{"compound": "film of I4/mmm Ca4Sb2O (001) on R-3m MgCN2 (01-12)", "method": "r2SCAN+rVV10", "ideal work of separation (W_sep) [J m⁻²]": 0.493, "shortest film–substrate distance [Å]": 2.54, "potential step due to the interface dipole [eV]": 0.800}
{"compound": "I-42d ZnSnP2 (100) grown on I4/mmm Sr2TiO4 (001)", "method": "r2SCAN+rVV10 with HSE06 band edges", "valence band step from Sr2TiO4 to ZnSnP2 [eV]": 2.55, "conduction band step from Sr2TiO4 to ZnSnP2 [eV]": 0.733}
{"compound": "film of Fm-3m CaF2 (111) on C2/c Ta2O5 (110)", "method": "r2SCAN+rVV10", "ideal work of separation (W_sep) [J m⁻²]": 0.841, "shortest film–substrate distance [Å]": 2.09, "potential step due to the interface dipole [eV]": -0.747}
{"compound": "Mg3Al electrode on amorphous HfSiO4", "method": "r2SCAN with HSE06 band edges", "remark": "a learned potential made the glass; doubtful", "hole Schottky barrier [eV]": 5.14}
{"compound": "fluorite hafnium dioxide", "method": "r2SCAN with HSE06's edges", "electron SBH on Ru(0001) (r2SCAN, HSE06-corrected band edges) [eV]": 1.85, "hole injection barrier EF − E_VBM at the junction with Ru(0001) (r2SCAN, HSE06-corrected band edges) [eV]": 3.56}
{"compound": "interface of In0.5Ga0.5As with In0.75Ga0.25P, (001) orientation, at the in-plane lattice constant of In0.25Al0.75As", "method": "HSE06 with spin–orbit coupling", "conduction band step from In0.5Ga0.5As to In0.75Ga0.25P [eV]": 0.311, "valence band step from In0.75Ga0.25P to In0.5Ga0.5As [eV]": 0.530, "calculated Eg(In0.5Ga0.5As) [eV]": 0.727, "calculated Eg(In0.75Ga0.25P) [eV]": 1.57}
{"compound": "P21/c HfO2 (11-1) grown on Pa-3 RuTe2 (100)", "method": "r2SCAN+rVV10 with HSE06 band edges", "valence band step from RuTe2 to HfO2 [eV]": -2.36, "conduction band step from RuTe2 to HfO2 [eV]": 2.61}
{"compound": "film of P42/mnm GeO2 (100) on Pmn21 Te2SO7 (010)", "method": "r2SCAN+rVV10", "ideal work of separation (W_sep) [J m⁻²]": 0.286, "shortest film–substrate distance [Å]": 2.12, "potential step due to the interface dipole [eV]": 1.39}
{"compound": "In0.3125Ga0.6875As0.125Sb0.875/AlSb on GaSb(001)", "method": "HSE06 with spin–orbit coupling", "conduction band step from In0.3125Ga0.6875As0.125Sb0.875 to AlSb [eV]": 0.688, "valence band step from AlSb to In0.3125Ga0.6875As0.125Sb0.875 [eV]": 0.435, "calculated Eg(In0.3125Ga0.6875As0.125Sb0.875) [eV]": 0.333, "calculated Eg(AlSb) [eV]": 1.46}
{"compound": "P63mc MgTe (10-10) grown on Pmn21 Cu3AsS4 (010)", "method": "r2SCAN+rVV10 with HSE06 band edges", "valence band step from Cu3AsS4 to MgTe [eV]": -0.661, "conduction band step from Cu3AsS4 to MgTe [eV]": 1.48}
{"compound": "film of F-43m ZnSe (110) on Pbam Bi2Al4O9 (010)", "method": "r2SCAN+rVV10", "ideal work of separation (W_sep) [J m⁻²]": 0.378, "shortest film–substrate distance [Å]": 1.99, "potential step due to the interface dipole [eV]": 1.32}
{"compound": "Fm-3m HfO2 (111) grown on R-3m RbNdO2 (0001)", "method": "r2SCAN+rVV10 with HSE06 band edges", "remark": "4f levels left out", "valence band step from RbNdO2 to HfO2 [eV]": -4.34, "conduction band step from RbNdO2 to HfO2 [eV]": -3.70}
{"compound": "film of Fm-3m LiI (100) on P-4m2 InGaAs2 (001) [zincblende (100)], fit 2", "method": "r2SCAN+rVV10", "ideal work of separation (W_sep) [J m⁻²]": 0.506, "shortest film–substrate distance [Å]": 2.80, "potential step due to the interface dipole [eV]": -0.388}
{"compound": "tetragonal K2Rb2Ge9", "space_group": "I4mm, tetragonal", "method": "r²SCAN", "misfit strain for the best symmetry-preserving match to Si(001) [%]": 0.5, "minimum matching area on Si(001) within 2% lattice mismatch [Å²]": 59, "epitaxial strain on Si(001) (best simple symmetry-preserving lattice match) [%]": 0.5, "in-plane strain for the best simple epitaxial match to the silicon (001) substrate [%]": 0.5}
{"compound": "tetragonal RhLaSiO", "space_group": "P4/nmm, tetragonal", "system": "partner: MgO(001)", "method": "r²SCAN", "r2SCAN-calculated adhesion work W_adh at the interface with MgO(001) [J m⁻²]": 0.94}
{"compound": "film of R-3c Al2O3 (0001) on Immm CsO (011)", "method": "r2SCAN+rVV10", "ideal work of separation (W_sep) [J m⁻²]": 1.10, "shortest film–substrate distance [Å]": 1.79, "potential step due to the interface dipole [eV]": 2.98}